Computed values

Within PBEsol, Cs2KInCl6 (110) [Fm-3m, cubic] (11.5 Å slab) is found to have a surface energy of 0.16 J/m².
Ca2Hf3O8 (100) [C2/m, monoclinic] (15.7 Å slab) was studied in LDA (remark: doubtful: it includes the strain energy of another functional's geometry), where its surface energy equals 0.84 J/m².
Ta5Nb2Ni6 (10-11) [R-3m, rhombohedral] (12.5 Å slab) was studied in PET-OMat-S (machine-learned potential), where its surface energy equals 2.61 J/m².
Within MACE-MPA-0 (machine-learned potential), PdAsS (001) [P2_13, cubic] (11.8 Å slab) is found to have a surface energy of 0.47 J/m².
The (101) surface of Mg4Pt5Al [P4/mmm] (8.6 Å film) was studied in r2SCAN+SOC (remark: doubtful: it includes the strain energy of another functional's geometry), where its surface energy equals 1.84 J/m².
Within r2SCAN, Sn2SbSe4 (100) [Fdd2, orthorhombic] (10.4 Å slab) is found to have a surface energy of 0.25 J/m².
Within HSE06, MgLaYAg (110) [P4mm, tetragonal] (7.9 Å slab) (remark: doubtful: it includes the strain energy of another functional's geometry) is found to have a surface energy of 0.92 J/m².
Within r2SCAN+rVV10, Co4Pt5Zn (110) [P4/mmm, tetragonal] (7.6 Å slab) (remark: doubtful: it includes the strain energy of another functional's geometry) is found to have a surface energy of 2.40 J/m².
Within MACE-MPA-0 (machine-learned potential), V2RhPd2 (001) [I4/mmm, tetragonal] (9.4 Å slab) is found to have a surface energy of 1.27 J/m².
Within SG4, the (001) surface of In2SnO5 [Cmcm] (5.2 Å film) (remark: doubtful: it includes the strain energy of another functional's geometry) is found to have a surface energy of 1.27 J/m².
Within PET-MAD-S 1.6 (machine-learned potential), MgPd2Sb (110) [Fm-3m, cubic] (4.6 Å slab) is found to have a surface energy of 0.77 J/m².
Within HSE12s, Hf2RuSi2 (100) [P4/mbm, tetragonal] (15.6 Å slab) (remark: doubtful: it includes the strain energy of another functional's geometry) is found to have a surface energy of 2.58 J/m².
V5W4Cr (101) [P4/mmm, tetragonal] (11.8 Å slab) was studied in HSE06 (remark: doubtful: it includes the strain energy of another functional's geometry), where its surface energy equals 3.55 J/m².
Within HISS, SrAu4ZnIn (100) [I-4m2, tetragonal] (3.5 Å slab) (remark: doubtful: it includes the strain energy of another functional's geometry) is found to have a surface energy of 0.95 J/m².
Within PBEsol, Ta3Al (001) [Cmcm, orthorhombic] (4.7 Å slab) is found to have a surface energy of 2.41 J/m².
The (100) surface of CaIrFeGe2 [I-4m2] (8.1 Å film) was studied in PBEsol, where its surface energy equals 1.57 J/m².
Within EAM (force field), MgPtPd4 (100) [Cmmm, orthorhombic] (3.9 Å slab) is found to have a surface energy of 1.31 J/m².
The (010) surface of Ta2NbAsP2 [Amm2] (19.9 Å film) was studied in r2SCAN, where its surface energy equals 2.67 J/m².
Within PET-OMAD-S (machine-learned potential), Sr2Cu (110) [I4/mmm, tetragonal] (8.0 Å slab) is found to have a surface energy of 0.41 J/m².
The (110) surface of Y4HfN5 [I4/m] (21.3 Å film) was studied in PET-OMAD-S (machine-learned potential), where its surface energy equals 1.75 J/m².
Within HSE06, Ag2SnSe2Te (010) [Cmc2_1, orthorhombic] (7.5 Å slab) is found to have a surface energy of 0.13 J/m².
The (100) surface of SrAgIn2Sn [I4mm] (6.9 Å film) was studied in BEEF-vdW (remark: doubtful: it includes the strain energy of another functional's geometry), where its surface energy equals 0.51 J/m².
Within HSE06, K2PdS2 (010) [Cmc2_1, orthorhombic] (5.7 Å slab) is found to have a surface energy of 0.35 J/m².
CdBiSb (11-20) [P3m1, trigonal] (12.8 Å slab) was studied in LDA (remark: doubtful: it includes the strain energy of another functional's geometry), where its surface energy equals 0.56 J/m².